Calculations on tetragonal Sn5SSe4 [I4/mmm, no. 139] with PET-MAD-S 1.6 (machine-learned potential) yield a formation energy of -0.41 eV per atom.
Calculations on tetragonal Ti2Ag3 [P4/nmm, no. 129] with SevenNet-0 (machine-learned potential) yield a volume of 17.6 Å³ per atom.
Calculations on NbPtPd4 [Cmmm] with r2SCAN yield a volume of 15.3 Å³ per atom.
With r2SCAN, we obtain for hexagonal SrAuAs(11-20) surface [P-6m2, no. 187] (8.9 Å thick) a surface energy of 0.81 J/m².
With LDA, we obtain for the Y_In defect in wolframite-type indium vanadate (site fraction 1/4) a substitution energy of -5.84 eV.
Calculations on rhombohedral YRhAl4Ge2(11-20) surface [R-3m, no. 166] (10.2 Å thick) with LDA (remark: doubtful) yield a density of states within about 0.2 eV of the Fermi level of 0.342 states/eV per atom.
With HSE06, we obtain for tetragonal HfTaC2(100) surface [P4/nmm, no. 129] (4.8 Å thick) a work function of 3.79 eV.
With r2SCAN, we obtain for tetragonal Ti2Co(100) surface [I4/mmm, no. 139] (11.8 Å thick) a density of states within about 0.2 eV of the Fermi level of 0.844 states/eV per atom, a spin polarisation near the Fermi level of 8.62 % and a largest spin moment on one atom of 1.244 μB.
With r2SCAN, we obtain for the (010) surface of Au3Ag4 [Immm] (4.1 Å film) (remark: doubtful) a work function of 4.68 eV.
Calculations on a (110) film of MgTi2Mo (about 9 Å thick (on the ordered crystal's own axes), with Ca for the outermost Mg) with r2SCAN yield a density of states within about 0.2 eV of the Fermi level of 1.171 states/eV per atom.
With r2SCAN, we obtain for the Na_W defect in monoclinic nickel tungstate (site fraction 1/4) (remark: not the ground state) a substitution energy of 8.98 eV.
With r2SCAN+rVV10, we obtain for an atomically thin sheet of rhombohedral InNbO3 [R-3, no. 148] (1 ML) a formation energy of -2.27 eV per atom.